* Ag1 P2 Pd1 Sr2 (P-6m2): PET-OMat-S (machine-learned potential) elastic constant C44 26.92 GPa, Poisson's ratio (Hill average) 0.300, longitudinal speed of sound in a polycrystal 4.311 km/s, transverse speed of sound in a polycrystal 2.303 km/s, elastic Debye temperature 268.9 K
* Ge1 Pd2 Si1 Ti2 (R3m): SevenNet-l3i5 (machine-learned potential) elastic constant C44 35.11 GPa, Poisson's ratio (Hill average) 0.373, longitudinal speed of sound in a polycrystal 5.375 km/s, transverse speed of sound in a polycrystal 2.417 km/s, elastic Debye temperature 313.6 K
* K1 Na2 P1 (Fm-3m): DFT (PBEsol) elastic constant C44 17.15 GPa, Poisson's ratio (Hill average) 0.250, longitudinal speed of sound in a polycrystal 4.655 km/s, transverse speed of sound in a polycrystal 2.687 km/s, elastic Debye temperature 312.5 K
* La2 Se3 Sr1 (P-3m1): PET-OMat-S (machine-learned potential) elastic constant C44 45.50 GPa, Poisson's ratio (Hill average) 0.279, longitudinal speed of sound in a polycrystal 4.027 km/s, transverse speed of sound in a polycrystal 2.230 km/s, elastic Debye temperature 239.9 K
* Mo2 Nb1 O6 Ti1 (R3): CHGNet 0.3.0 (machine-learned potential) (remark: doubtful: it relaxed to a cell whose proportions differ from the given one's by over 8%) elastic constant C44 47.02 GPa, Poisson's ratio (Hill average) 0.395, longitudinal speed of sound in a polycrystal 5.641 km/s, transverse speed of sound in a polycrystal 2.352 km/s, elastic Debye temperature 346.7 K
* Nb5 Ti2 (R-3m): MACE-MPA-0 (machine-learned potential) elastic constant C44 26.12 GPa, Poisson's ratio (Hill average) 0.439, longitudinal speed of sound in a polycrystal 4.692 km/s, transverse speed of sound in a polycrystal 1.542 km/s, elastic Debye temperature 199.8 K
* Ge1 S5 Sb2 Sn1 (R3m): r²SCAN+rVV10 elastic constant C44 15.04 GPa, Poisson's ratio (Hill average) 0.286
* Ga3 Ir1 Rh2 Sc3 (P-62m): PET-OMAD-S (machine-learned potential) elastic constant C44 56.15 GPa, Poisson's ratio (Hill average) 0.363, longitudinal speed of sound in a polycrystal 4.545 km/s, transverse speed of sound in a polycrystal 2.109 km/s, elastic Debye temperature 279.8 K
* Hf1 Ir1 Li1 Si1 (F-43m): DFT (PBEsol) elastic constant C44 112.8 GPa, Poisson's ratio (Hill average) 0.296, longitudinal speed of sound in a polycrystal 4.978 km/s, transverse speed of sound in a polycrystal 2.678 km/s, elastic Debye temperature 365.8 K
* N4 Ta1 V1 Zr2 (P3m1): MACE-MPA-0 (machine-learned potential) elastic constant C44 112.6 GPa, Poisson's ratio (Hill average) 0.274, longitudinal speed of sound in a polycrystal 7.010 km/s, transverse speed of sound in a polycrystal 3.912 km/s, elastic Debye temperature 584.3 K
* Ni3 W4 (P6/mmm): PET-OMat-S (machine-learned potential) elastic constant C44 84.19 GPa, Poisson's ratio (Hill average) 0.319, longitudinal speed of sound in a polycrystal 5.086 km/s, transverse speed of sound in a polycrystal 2.621 km/s, elastic Debye temperature 365.0 K
* Au5 Ni1 (P4/mmm): EAM (force field) elastic constant C44 48.09 GPa, Poisson's ratio (Hill average) 0.408, longitudinal speed of sound in a polycrystal 3.349 km/s, transverse speed of sound in a polycrystal 1.320 km/s, elastic Debye temperature 176.7 K
* Al1 Cd1 Rh2 (Fm-3m): HISS elastic constant C44 84.86 GPa, Poisson's ratio (Hill average) 0.316, longitudinal speed of sound in a polycrystal 5.520 km/s, transverse speed of sound in a polycrystal 2.861 km/s, elastic Debye temperature 390.6 K
* Al3 As4 In3 Sb2 (P3m1): DFT (PBEsol) elastic constant C44 25.17 GPa, Poisson's ratio (Hill average) 0.284, Vickers hardness (empirical estimate) 4.240 GPa, longitudinal speed of sound in a polycrystal 4.377 km/s, transverse speed of sound in a polycrystal 2.402 km/s, elastic Debye temperature 264.0 K
* La1 Sc1 Te1 (P4/nmm): DFT (PBEsol) elastic constant C44 28.45 GPa, Drude plasma energy (mean over directions) 2.921 eV, Drude plasma energy (in the basal plane) 3.192 eV, Drude plasma energy (along c) 2.288 eV, resistivity times mean free path, ρλ (mean over directions) 21.08 10⁻¹⁶ Ω m², resistivity times mean free path, ρλ (in the basal plane) 18.24 10⁻¹⁶ Ω m²
* As1 Y1 Zr1 (P4/nmm): PET-MAD-S 1.6 (machine-learned potential) elastic constant C44 56.66 GPa, Poisson's ratio (Hill average) 0.248, longitudinal speed of sound in a polycrystal 4.688 km/s, transverse speed of sound in a polycrystal 2.714 km/s, elastic Debye temperature 317.9 K
* Ba1 Be2 P2 (I4/mmm): DFT (PBEsol) elastic constant C44 50.05 GPa, Poisson's ratio (Hill average) 0.212, longitudinal speed of sound in a polycrystal 5.824 km/s, transverse speed of sound in a polycrystal 3.521 km/s, elastic Debye temperature 447.0 K
* Ag1 Ba1 Cd1 Ge2 (I-4m2): PET-OMAD-S (machine-learned potential) elastic constant C44 42.39 GPa, Poisson's ratio (Hill average) 0.265, longitudinal speed of sound in a polycrystal 3.717 km/s, transverse speed of sound in a polycrystal 2.101 km/s, elastic Debye temperature 244.5 K
* chalcopyrite CuBSe2: DFT (PBEsol) elastic constant C44 66.16 GPa, highest zone-centre vibration of the computed cell 583.8 cm⁻¹, Poisson's ratio (Hill average) 0.279, longitudinal speed of sound in a polycrystal 5.428 km/s, transverse speed of sound in a polycrystal 3.005 km/s, elastic Debye temperature 390.6 K
* ZrMoN (P4/nmm): MACE-MPA-0 (machine-learned potential) elastic constant C44 88.69 GPa, Poisson's ratio (Hill average) 0.308, longitudinal speed of sound in a polycrystal 7.180 km/s, transverse speed of sound in a polycrystal 3.783 km/s, elastic Debye temperature 527.1 K
* Ga1 In1 Ti6 (P-6m2): MACE-MPA-0 (machine-learned potential) elastic constant C44 51.58 GPa, Poisson's ratio (Hill average) 0.417, longitudinal speed of sound in a polycrystal 5.098 km/s, transverse speed of sound in a polycrystal 1.926 km/s, elastic Debye temperature 251.6 K
* Zn2Hg2Se3Te (P3m1): DFT (PBEsol) elastic constant C44 15.62 GPa, Poisson's ratio (Hill average) 0.346, longitudinal speed of sound in a polycrystal 3.339 km/s, transverse speed of sound in a polycrystal 1.620 km/s, elastic Debye temperature 180.9 K
* C1 Hf1 N1 Zr1 (I4_1md): PET-MAD-S 1.6 (machine-learned potential) elastic constant C44 133.9 GPa, Poisson's ratio (Hill average) 0.192, longitudinal speed of sound in a polycrystal 6.521 km/s, transverse speed of sound in a polycrystal 4.027 km/s, elastic Debye temperature 572.1 K
* Al4 As2 N1 P1 (P-4m2): PET-OMAD-S (machine-learned potential) elastic constant C44 55.87 GPa, Poisson's ratio (Hill average) 0.285, Vickers hardness (empirical estimate) 6.710 GPa, longitudinal speed of sound in a polycrystal 6.575 km/s, transverse speed of sound in a polycrystal 3.605 km/s, elastic Debye temperature 453.4 K